formula; symmetry; functional; free-carrier plasma frequency [eV]; v_F,rms [×10⁵ m/s]; ρ·λ [×10⁻¹⁶ Ω m²]; smallest principal plasma frequency [eV]; largest principal value of ω_p [eV]; ρλ along the most favorable axis [×10⁻¹⁶ Ω m²]
TaRhCu; Ama2, #40; r²SCAN; 2.69; 3.16; 26.1; 2.44; 2.87; 23.7
CoNi3; P63/mmc, #194; r²SCAN; 6.45; 3.62; 6.79; 5.96; 6.69; 6.51
HfZr5In2; Pbam, #55; r²SCAN; 3.40; 3.78; 16.5; 3.36; 3.43; 16.2
CoRh5Ir4; P4/mmm, #123; r²SCAN; 6.60; 4.59; 5.64; 3.96; 7.59; 4.33